First-principles data

Q: What does r2SCAN+rVV10 give for the reaction SiH2Cl2(g) → SiHCl2* + H* (dissociative adsorption) at neighbouring atoms of two dimers in one row (bare Si and bare Si) on clean Si(001)-2×1 (2.36 nm² cell)?
A: The d(Si–Si) at the TS (bond formed) is 2.79 angstrom, the TS distance between the H and Si atoms that become bonded is 1.83 angstrom, the R(Si-H) in the transition-state geometry, bond broken is 1.60 angstrom and the lower bound on ν<sub>imag</sub> at the transition state is 67 cm⁻¹.

Q: What does r2SCAN+rVV10 give for the reaction Si2H6(g) → SiH3* + SiH3* (dissociative adsorption) at the two atoms of one dimer (bare Si and bare Si) on otherwise H-terminated Si<sub>0.5</sub>Ge<sub>0.5</sub>(001)-(2×1) (2.46 nm² cell) (remark: one random arrangement of the alloy)?
A: The Si-Si distance at the transition state (a bond that the reaction forms, shorter of two) is 2.85 Å, the Si-Si distance at the transition state (a bond that the reaction forms, longer of two) is 3.34 Å, the transition-state interatomic distance of the Si–Si bond broken in the reaction is 2.45 angstrom and the lower bound on ν<sub>imag</sub> at the transition state is 131 cm⁻¹.